Calculated properties

AsH3 adsorbed on bare anatase TiO2(101) (coverage 0.86 per nm², intact) was studied in r2SCAN+rVV10, where its shortest bond from adsorbate As to surface Ti equals 2.90 Å and its largest change in As-H bond length on adsorption equals -0.015 Å.